LDA on r2SCAN+rVV10 geometries run on 10-cation-layer free-standing (100) slab of α-PbO₂-structured TiO₂ (Pbcn), indices defined for lattice constants 4.5, 5.5, 4.9 Å, nothing adsorbed (remark: not checked against measurements; these methods wrongly put other TiO2 phases below rutile) finished: E − E_bulk(rutile, P42/mnm) = 224.8 meV per cation, relative energy of the corresponding bulk phase (bulk rutile, P42/mnm, taken as zero) = -28.2 meV per cation